* an O vacancy near the interface of amorphous Al2O3 on amorphous In3GaZn2O8, 5.1 Å into the amorphous Al2O3 from interface 2, total charge +1, reaction: H in the O vacancy → the vacancy + H on a nearby anion: HSE06 + transition-state theory with a kT/h prefactor (remark: one path at one site in one model; not checked against measurements) log₁₀ of the forward reaction rate (s⁻¹) including zero-point energy at 125 °C -14.1, log₁₀ of the forward reaction rate (s⁻¹) including zero-point energy at 400 °C -2.8, decadic logarithm of the ZPVE-corrected rate constant of the reverse reaction in s⁻¹ at 125 °C 5.2, decadic logarithm of the ZPVE-corrected rate constant of the reverse reaction in s⁻¹ at 400 °C 8.6
* regular Si-O bond near the interface of orthorhombic Hf0.5Zr0.5O2(100) on amorphous SiO2, 0.6 Å into the amorphous SiO2 from interface 1, total charge 0, reaction: among the atoms of Si-O + H2O, a step that breaks Hf-O, Hf-O and O-H and forms Hf-O and O-H: r2SCAN+rVV10 + transition-state theory with a kT/h prefactor (remark: one path at one site in one model; a more direct path may be much lower; not checked against measurements) log₁₀ of the forward reaction rate (s⁻¹) including zero-point energy at 125 °C -9.0, log₁₀ of the forward reaction rate (s⁻¹) including zero-point energy at 400 °C 0.2, decadic logarithm of the ZPVE-corrected rate constant of the reverse reaction in s⁻¹ at 125 °C 9.6, decadic logarithm of the ZPVE-corrected rate constant of the reverse reaction in s⁻¹ at 400 °C 11.2
* model 2 of the a-SiO$_{2}$/a-InGaZnO$_{4}$ interface with a nearby oxygen vacancy, 6.6 Å into the amorphous InGaZnO4 from interface 1, total charge +2, reaction: H in the O vacancy + H on a nearby anion → the vacancy + H2: r2SCAN + transition-state theory with a kT/h prefactor (remark: one path at one site in one model; the reactants have a lower arrangement; not checked against measurements) log₁₀ of the forward reaction rate (s⁻¹) including zero-point energy at 125 °C -2.1, log₁₀ of the forward reaction rate (s⁻¹) including zero-point energy at 400 °C 4.3
* Ga3≡N• dangling bond near the Si$_{3}$N$_{4}$/polar GaN interfaces, 0.9 Å into the GaN from interface 2, the N face, (000-1), of GaN against Si3N4, total charge 0, reaction: N• + H2 → N-H + H: r2SCAN + transition-state theory with a kT/h prefactor (remark: one path at one site in one model; the released atom ends up bonded, not free; an end point may not be fully relaxed; not checked against measurements) log₁₀ of the forward reaction rate (s⁻¹) including zero-point energy at 125 °C 10.6, log₁₀ of the forward reaction rate (s⁻¹) including zero-point energy at 400 °C 11.8, decadic logarithm of the ZPVE-corrected rate constant of the reverse reaction in s⁻¹ at 125 °C 4.5, decadic logarithm of the ZPVE-corrected rate constant of the reverse reaction in s⁻¹ at 400 °C 8.2
* a regular Ge-Ge bond near the interface of nitrided GeO2 on Ge(001), 1.1 Å into the Ge from interface 2, total charge 0, reaction: among the atoms of Ge-Ge + H2O, a step that breaks Ge-Ge and O-H and forms Ge-H and Ge-H: HISS + transition-state theory with a kT/h prefactor (remark: one path at one site in one model; a more direct path may be much lower; not checked against measurements) log₁₀ of the forward reaction rate (s⁻¹) including zero-point energy at 125 °C -15.7, log₁₀ of the forward reaction rate (s⁻¹) including zero-point energy at 400 °C -3.8, decadic logarithm of the ZPVE-corrected rate constant of the reverse reaction in s⁻¹ at 125 °C -3.8, decadic logarithm of the ZPVE-corrected rate constant of the reverse reaction in s⁻¹ at 400 °C 3.3
* Si dangling bond (Ge, O, Si back bonds) near the interface in HfO$_{2}$/SiO$_{2}$/Si$_{0.75}$Ge$_{0.25}$(001) strained to match Si, 0.6 Å into the Si0.75Ge0.25 from interface 1, the upper (001) face of Si0.75Ge0.25 against SiO2, total charge 0, reaction: Si• + H2 → Si-H + H: RPBE + transition-state theory with a kT/h prefactor (remark: one path at one site in one model; the released atom ends up bonded, not free; the same calculation in HSE06 missed its lab check) log₁₀ of the forward reaction rate (s⁻¹) including zero-point energy at 125 °C 4.5, log₁₀ of the forward reaction rate (s⁻¹) including zero-point energy at 400 °C 8.1
* V_O near the m-HfO$_{2}$(001)/a-SiO$_{2}$ interface, 2.2 Å into the amorphous SiO2 from interface 1, total charge 0, reaction: Si-Si + H2O → Si-OH + H-Si: HSE06 + transition-state theory with a kT/h prefactor (remark: one path at one site in one model; a route with other bond changes is lower; an end point may not be fully relaxed; not checked against measurements) log₁₀ of the forward reaction rate (s⁻¹) including zero-point energy at 125 °C -5.5, log₁₀ of the forward reaction rate (s⁻¹) including zero-point energy at 400 °C 2.3, decadic logarithm of the ZPVE-corrected rate constant of the reverse reaction in s⁻¹ at 125 °C -18.3, decadic logarithm of the ZPVE-corrected rate constant of the reverse reaction in s⁻¹ at 400 °C -5.3
* Si$_{2}$N$_{2}$O/Si(001), Si dangling bond (backed by three Si, a centre of the Pb family) near the interface, 0.8 Å into the Si from interface 1, total charge 0, reaction: Si-H + H2O → Si-OH + H2: HSE06 + transition-state theory with a kT/h prefactor (remark: one path at one site in one model; the bonds that change differ from those named; not checked against measurements) log₁₀ of the forward reaction rate (s⁻¹) including zero-point energy at 125 °C -12.8, log₁₀ of the forward reaction rate (s⁻¹) including zero-point energy at 400 °C -2.1, decadic logarithm of the ZPVE-corrected rate constant of the reverse reaction in s⁻¹ at 125 °C -16.0, decadic logarithm of the ZPVE-corrected rate constant of the reverse reaction in s⁻¹ at 400 °C -3.9
* an O vacancy near the interface of SiO2 on the polar faces of 4H-SiC, 0.4 Å into the amorphous SiO2 from interface 2, the C face, (000-1), of 4H-SiC against SiO2, total charge 0, reaction: Si-C + H2O → Si-OH + H-C: HSE06 + transition-state theory with a kT/h prefactor (remark: one path at one site in one model; not checked against measurements) log₁₀ of the forward reaction rate (s⁻¹) including zero-point energy at 125 °C 10.5, log₁₀ of the forward reaction rate (s⁻¹) including zero-point energy at 400 °C 11.7, decadic logarithm of the ZPVE-corrected rate constant of the reverse reaction in s⁻¹ at 125 °C -25.9, decadic logarithm of the ZPVE-corrected rate constant of the reverse reaction in s⁻¹ at 400 °C -9.8
* Si$_{4}$O$_{5}$N$_{2}$/Si(001), Si dangling bond (backed by three Si, a model of the Pb1 centre) near the interface, 1.0 Å into the Si from interface 2, total charge 0, reaction: Si-H + H′2 → Si-H′ + HH′: HSE06 + transition-state theory with a kT/h prefactor (remark: one path at one site in one model; this method missed its lab check) log₁₀ of the forward reaction rate (s⁻¹) including zero-point energy at 125 °C -27.4, log₁₀ of the forward reaction rate (s⁻¹) including zero-point energy at 400 °C -10.7, decadic logarithm of the ZPVE-corrected rate constant of the reverse reaction in s⁻¹ at 125 °C -27.5, decadic logarithm of the ZPVE-corrected rate constant of the reverse reaction in s⁻¹ at 400 °C -10.7
* regular O atom near the a-HfO$_{2}$/a-InGaZn$_{4}$O$_{7}$ interface, 4.0 Å into the amorphous InGaZn4O7 from interface 1, total charge +1, reaction: O-H → H on another O, sought towards the channel's middle: r2SCAN + transition-state theory with a kT/h prefactor (remark: one path at one site in one model; not checked against measurements) log₁₀ of the forward reaction rate (s⁻¹) including zero-point energy at 125 °C 4.1, log₁₀ of the forward reaction rate (s⁻¹) including zero-point energy at 400 °C 7.9, decadic logarithm of the ZPVE-corrected rate constant of the reverse reaction in s⁻¹ at 125 °C 0.0, decadic logarithm of the ZPVE-corrected rate constant of the reverse reaction in s⁻¹ at 400 °C 5.5
* model 2 of the SiO$_{2}$/Si(001) interface, Si dangling bond (backed by three Si, a model of the Pb1 centre) near the interface, 1.1 Å into the Si from interface 2, total charge 0, reaction: Si-H → H in one of that atom's back bonds: RPBE + transition-state theory with a kT/h prefactor (remark: one path at one site in one model; the bonds that change differ from those named; an end point may not be fully relaxed; more than one step, with one saddle converged; the same calculation in HSE06 missed its lab check) log₁₀ of the forward reaction rate (s⁻¹) including zero-point energy at 125 °C -9.1, log₁₀ of the forward reaction rate (s⁻¹) including zero-point energy at 400 °C 0.1
* near-interface oxygen vacancy in a-Al$_{2}$O$_{3}$/a-InGaZn$_{4}$O$_{7}$, 0.4 Å into the amorphous Al2O3 from interface 2, total charge +1, reaction: H in the O vacancy → the vacancy + H on a nearby anion: r2SCAN + transition-state theory with a kT/h prefactor (remark: one path at one site in one model; not checked against measurements) log₁₀ of the forward reaction rate (s⁻¹) including zero-point energy at 125 °C -2.9, log₁₀ of the forward reaction rate (s⁻¹) including zero-point energy at 400 °C 3.8, decadic logarithm of the ZPVE-corrected rate constant of the reverse reaction in s⁻¹ at 125 °C 7.1, decadic logarithm of the ZPVE-corrected rate constant of the reverse reaction in s⁻¹ at 400 °C 9.7
* regular O atom near the a-HfO$_{2}$/a-InGa$_{3}$Zn$_{2}$O$_{8}$ interface, 2.5 Å into the amorphous InGa3Zn2O8 from interface 1, total charge +1, reaction: O-H → H on another O, sought towards the channel's middle: HSE06 + transition-state theory with a kT/h prefactor (remark: one path at one site in one model; not checked against measurements) log₁₀ of the forward reaction rate (s⁻¹) including zero-point energy at 125 °C 9.6, log₁₀ of the forward reaction rate (s⁻¹) including zero-point energy at 400 °C 11.2, decadic logarithm of the ZPVE-corrected rate constant of the reverse reaction in s⁻¹ at 125 °C -3.2, decadic logarithm of the ZPVE-corrected rate constant of the reverse reaction in s⁻¹ at 400 °C 3.6
* near-interface oxygen vacancy in a-ZrO$_{2}$/a-SiO$_{2}$, 5.6 Å into the amorphous ZrO2 from interface 1, total charge +1, reaction: H in the O vacancy → the vacancy + H on a nearby anion: HISS + transition-state theory with a kT/h prefactor (remark: one path at one site in one model; not checked against measurements) log₁₀ of the forward reaction rate (s⁻¹) including zero-point energy at 125 °C -23.0, log₁₀ of the forward reaction rate (s⁻¹) including zero-point energy at 400 °C -8.1
* Ge-centred dangling bond with Si₂Ge back-bonds near the SiO$_{2}$/Si$_{0.5}$Ge$_{0.5}$(001) interface with Si$_{0.5}$Ge$_{0.5}$ at its own relaxed lattice constant, 0.9 Å into the Si0.5Ge0.5 from interface 1, total charge 0, reaction: Ge• + HF → Ge-F + H: r2SCAN + transition-state theory with a kT/h prefactor (remark: one path at one site in one model; the released atom ends up bonded, not free; not checked against measurements) log₁₀ of the forward reaction rate (s⁻¹) including zero-point energy at 125 °C 0.3, log₁₀ of the forward reaction rate (s⁻¹) including zero-point energy at 400 °C 5.7
* O vacancy near the interface of La-doped HfO2/SiO2 on Si(001), 0.2 Å into the amorphous HfO2 from interface 2, the first interface of SiO2 with HfO2, total charge 0, reaction: the O vacancy + H2 → 2 H on its cations: RPBE + transition-state theory with a kT/h prefactor (remark: one path at one site in one model; the bonds that change differ from those named; not checked against measurements) log₁₀ of the forward reaction rate (s⁻¹) including zero-point energy at 125 °C 10.4, log₁₀ of the forward reaction rate (s⁻¹) including zero-point energy at 400 °C 11.7, decadic logarithm of the ZPVE-corrected rate constant of the reverse reaction in s⁻¹ at 125 °C 7.8, decadic logarithm of the ZPVE-corrected rate constant of the reverse reaction in s⁻¹ at 400 °C 10.1
* a Ge dangling bond (backed by three Ge) near the interface of SiO2 on Ge(001), 1.1 Å into the Ge from interface 2, total charge 0, reaction: Ge• + H2 → Ge-H + H: HSE06 + transition-state theory with a kT/h prefactor (remark: one path at one site in one model; not checked against measurements) log₁₀ of the forward reaction rate (s⁻¹) including zero-point energy at 125 °C -4.8, log₁₀ of the forward reaction rate (s⁻¹) including zero-point energy at 400 °C 2.7
* As DB (AsGaIn back-bonded) near Al$_{2}$O$_{3}$/In$_{0.5}$Ga$_{0.5}$As(001) with As termination, 1.3 Å into the In0.5Ga0.5As from interface 1, the upper As-terminated (001) face of In0.5Ga0.5As against Al2O3, total charge 0, reaction: As-H + H′2 → As-H′ + HH′: HSE06 + transition-state theory with a kT/h prefactor (remark: one path at one site in one model; not checked against measurements) log₁₀ of the forward reaction rate (s⁻¹) including zero-point energy at 125 °C -14.6, log₁₀ of the forward reaction rate (s⁻¹) including zero-point energy at 400 °C -3.2, decadic logarithm of the ZPVE-corrected rate constant of the reverse reaction in s⁻¹ at 125 °C -8.4, decadic logarithm of the ZPVE-corrected rate constant of the reverse reaction in s⁻¹ at 400 °C 0.5
* regular O atom near the interface of amorphous Al$_{2}$O$_{3}$ on bixbyite In$_{2}$O$_{3}$(001), 5.2 Å into the amorphous Al2O3 from interface 1, total charge +1, reaction: among the atoms of O-H, a step that breaks Al-O, Al-O and O-H and forms In-O, Al-O, Al-O, Al-O and O-H: r2SCAN + transition-state theory with a kT/h prefactor (remark: one path at one site in one model; a more direct path may be much lower; not checked against measurements) log₁₀ of the forward reaction rate (s⁻¹) including zero-point energy at 125 °C -0.8, log₁₀ of the forward reaction rate (s⁻¹) including zero-point energy at 400 °C 5.0, decadic logarithm of the ZPVE-corrected rate constant of the reverse reaction in s⁻¹ at 125 °C -7.4, decadic logarithm of the ZPVE-corrected rate constant of the reverse reaction in s⁻¹ at 400 °C 1.1
* regular Hf-O bonding site near the all-amorphous interface of HfO$_{2}$ on In$_{2}$O$_{3}$, 2.0 Å into the amorphous HfO2 from interface 1, total charge 0, reaction: Hf-O + H2 → Hf-H + H-O: HISS + transition-state theory with a kT/h prefactor (remark: one path at one site in one model; an end point may not be fully relaxed; more than one step, with one saddle converged; not checked against measurements) log₁₀ of the forward reaction rate (s⁻¹) including zero-point energy at 125 °C -1.5, log₁₀ of the forward reaction rate (s⁻¹) including zero-point energy at 400 °C 4.6
* V_O near the Al$_{2}$SiO$_{5}$/GaN(0001) interface, 0.8 Å into the amorphous Al2SiO5 from interface 1, the Ga face, (0001), of GaN against Al2SiO5, total charge +1, reaction: H in the O vacancy → the vacancy + H on a nearby anion: HSE06 + transition-state theory with a kT/h prefactor (remark: one path at one site in one model; not checked against measurements) log₁₀ of the forward reaction rate (s⁻¹) including zero-point energy at 125 °C -18.9, log₁₀ of the forward reaction rate (s⁻¹) including zero-point energy at 400 °C -5.7
* regular Zn-O bonding site near the all-amorphous interface of HfO$_{2}$ on InGaZnO$_{4}$, 0.4 Å into the amorphous HfO2 from interface 1, total charge 0, reaction: among the atoms of Zn-O + HF, a step that breaks Ga-O, Ga-O, Zn-O, Zn-O, O-H, Hf-O and Hf-O and forms Zn-O, O-H and Hf-O: r2SCAN + transition-state theory with a kT/h prefactor (remark: one path at one site in one model; a more direct path may be much lower; more than one step, with one saddle converged; not checked against measurements) log₁₀ of the forward reaction rate (s⁻¹) including zero-point energy at 125 °C -10.2, log₁₀ of the forward reaction rate (s⁻¹) including zero-point energy at 400 °C -0.5, decadic logarithm of the ZPVE-corrected rate constant of the reverse reaction in s⁻¹ at 125 °C -12.2, decadic logarithm of the ZPVE-corrected rate constant of the reverse reaction in s⁻¹ at 400 °C -1.7
* Si dangling-bond centre with three Si neighbours near the interface of SiO$_{2}$ and Si$_{0.75}$Ge$_{0.25}$(001) strained to Si, 0.8 Å into the Si0.75Ge0.25 from interface 2, total charge 0, reaction: Si-H + H′2 → Si-H′ + HH′: RPBE + transition-state theory with a kT/h prefactor (remark: one path at one site in one model; the same calculation in HSE06 missed its lab check) log₁₀ of the forward reaction rate (s⁻¹) including zero-point energy at 125 °C -16.5, log₁₀ of the forward reaction rate (s⁻¹) including zero-point energy at 400 °C -4.3, decadic logarithm of the ZPVE-corrected rate constant of the reverse reaction in s⁻¹ at 125 °C -16.5, decadic logarithm of the ZPVE-corrected rate constant of the reverse reaction in s⁻¹ at 400 °C -4.3
* O vacancy near the o-Hf$_{0.5}$Zr$_{0.5}$O$_{2}$(100)/a-Al$_{2}$O$_{3}$ interface, 0.0 Å into the amorphous Al2O3 from interface 1, total charge +1, reaction: H in the O vacancy → the vacancy + H on a nearby anion: HSE06 + transition-state theory with a kT/h prefactor (remark: one path at one site in one model; not checked against measurements) log₁₀ of the forward reaction rate (s⁻¹) including zero-point energy at 125 °C -20.1, log₁₀ of the forward reaction rate (s⁻¹) including zero-point energy at 400 °C -6.4
* an O vacancy near the interface of amorphous HfO2 on amorphous In3GaZn2O8, 2.9 Å into the amorphous In3GaZn2O8 from interface 1, total charge +1, reaction: H in the O vacancy → the vacancy + H on a nearby anion: HSE06 + transition-state theory with a kT/h prefactor (remark: one path at one site in one model; not checked against measurements) log₁₀ of the forward reaction rate (s⁻¹) including zero-point energy at 125 °C -1.5, log₁₀ of the forward reaction rate (s⁻¹) including zero-point energy at 400 °C 4.6
* near-interface oxygen vacancy in a-La$_{2}$O$_{3}$/a-SiO$_{2}$, 1.8 Å into the amorphous La2O3 from interface 1, total charge +2, reaction: H in the O vacancy + H on a nearby anion → the vacancy + H2: r2SCAN + transition-state theory with a kT/h prefactor (remark: one path at one site in one model; not checked against measurements) log₁₀ of the forward reaction rate (s⁻¹) including zero-point energy at 125 °C 7.2, log₁₀ of the forward reaction rate (s⁻¹) including zero-point energy at 400 °C 9.7
* S vacancy in the interfacial region of the h-BN/ML-MoS$_{2}$ stack, 1.5 Å into the monolayer MoS2 from interface 1, total charge +1, reaction: H in the S vacancy → the vacancy + H on a nearby anion: HSE06+D3(BJ) + transition-state theory with a kT/h prefactor (remark: one path at one site in one model; may include a change elsewhere in the stack; not checked against measurements) log₁₀ of the forward reaction rate (s⁻¹) including zero-point energy at 125 °C -9.2, log₁₀ of the forward reaction rate (s⁻¹) including zero-point energy at 400 °C 0.1, decadic logarithm of the ZPVE-corrected rate constant of the reverse reaction in s⁻¹ at 125 °C -0.6, decadic logarithm of the ZPVE-corrected rate constant of the reverse reaction in s⁻¹ at 400 °C 5.1
* a Ge dangling bond (backed by two Ge and one O) near the interface of Al2O3 on Ge(001), 0.3 Å into the Ge from interface 2, the lower (001) face of Ge against Al2O3, total charge +1, reaction: Ge-H + H on an anion → bare Ge + H2: HSE06 + transition-state theory with a kT/h prefactor (remark: one path at one site in one model; not checked against measurements) log₁₀ of the forward reaction rate (s⁻¹) including zero-point energy at 125 °C -3.3, log₁₀ of the forward reaction rate (s⁻¹) including zero-point energy at 400 °C 3.6
* Ge-centred dangling bond with Si₂Ge back-bonds near the SiO$_{2}$/Si$_{0.25}$Ge$_{0.75}$(001) interface with Si$_{0.25}$Ge$_{0.75}$ at its own relaxed lattice constant, 1.4 Å into the Si0.25Ge0.75 from interface 1, total charge +1, reaction: Ge-H + H in a bond of the channel → bare Ge + H2: HSE06 + transition-state theory with a kT/h prefactor (remark: one path at one site in one model; the reactants have a lower arrangement; this method missed its lab check) log₁₀ of the forward reaction rate (s⁻¹) including zero-point energy at 125 °C 4.0, log₁₀ of the forward reaction rate (s⁻¹) including zero-point energy at 400 °C 7.9
* a regular Si-N bond near the interface of Si3N4 on Si(001), 0.5 Å into the Si from interface 1, total charge 0, reaction: Si-N + H2 → Si-H + H-N: RPBE + transition-state theory with a kT/h prefactor (remark: one path at one site in one model; not checked against measurements) log₁₀ of the forward reaction rate (s⁻¹) including zero-point energy at 125 °C -4.7, log₁₀ of the forward reaction rate (s⁻¹) including zero-point energy at 400 °C 2.7, decadic logarithm of the ZPVE-corrected rate constant of the reverse reaction in s⁻¹ at 125 °C -2.1, decadic logarithm of the ZPVE-corrected rate constant of the reverse reaction in s⁻¹ at 400 °C 4.3
* a Si dangling bond (backed by two Si and one O) near the interface of Al2O3 on Si(001), 0.6 Å into the Si from interface 1, the upper (001) face of Si against Al2O3, total charge 0, reaction: Si-H → bare Si + H in a nearby bond: HISS + transition-state theory with a kT/h prefactor (remark: one path at one site in one model; the same calculation in HSE06 missed its lab check) log₁₀ of the forward reaction rate (s⁻¹) including zero-point energy at 125 °C -26.8, log₁₀ of the forward reaction rate (s⁻¹) including zero-point energy at 400 °C -10.3, decadic logarithm of the ZPVE-corrected rate constant of the reverse reaction in s⁻¹ at 125 °C 2.9, decadic logarithm of the ZPVE-corrected rate constant of the reverse reaction in s⁻¹ at 400 °C 7.2